amorphous Si64B18Al13La5 oxide by DFT-r2SCAN (remark: a learned potential made the glass) → static dielectric constant 4.54
melt-quenched amorphous As38In5Se57 by DFT-r2SCAN (remark: a learned potential made the glass) → static dielectric constant 15.0
melt-quenched amorphous 48.1Al2O3–37Lu2O3–14.8ZrO2 (mol%) by DFT-r2SCAN (remark: a learned potential made the glass) → static dielectric constant 12.0
melt-quenched amorphous 70.1SiO2–22.7B2O3–7.1Li2O (mol%) by DFT-r2SCAN (remark: a learned potential made the glass) → static dielectric constant 4.33
melt-quenched amorphous 74.6ZrO2–13La2O3–12.4TiO2 (mol%) by DFT-r2SCAN (remark: a learned potential made the glass) → static dielectric constant 23.5
melt-quenched amorphous 39TiO2–61TeO2 (mol%) by DFT-r2SCAN (remark: a learned potential made the glass) → static dielectric constant 24.3
melt-quenched amorphous 50.4B2O3–49.6SiO2 (mol%) by DFT-r2SCAN (remark: a learned potential made the glass) → static dielectric constant 3.38
melt-quenched amorphous Si0.75La0.25O0.463N0.941 by DFT-r2SCAN (remark: a learned potential made the glass) → static dielectric constant 13.4
melt-quenched amorphous Si0.75Al0.19B0.06O1.557N0.212 by DFT-r2SCAN (remark: a learned potential made the glass) → static dielectric constant 4.80
melt-quenched amorphous Si70N19H11 (2.304 g/cm3) by DFT-r2SCAN (remark: a learned potential made the glass) → static dielectric constant 13.4
melt-quenched amorphous 53.4SnO2–30.4ZnO–11.5ZrO2–4.7In2O3 (mol%) by DFT-r2SCAN (remark: a learned potential made the glass) → static dielectric constant 16.0
melt-quenched amorphous 60.2Ta2O5–25Al2O3–14.8HfO2 (mol%) by DFT-r2SCAN (remark: a learned potential made the glass) → static dielectric constant 15.0
amorphous Si61H39 at 1.819 g/cm³ by DFT-r2SCAN (remark: a learned potential made the glass) → static dielectric constant 8.96
melt-quenched amorphous Si71C29 (2.454 g/cm3) by DFT-r2SCAN (remark: a learned potential made the glass) → static dielectric constant 18.4
amorphous Al85Y15 oxide by DFT-r2SCAN (remark: a learned potential made the glass) → static dielectric constant 9.57
melt-quenched amorphous 72ZnO–28MgO (mol%) by DFT-r2SCAN (remark: a learned potential made the glass) → static dielectric constant 10.3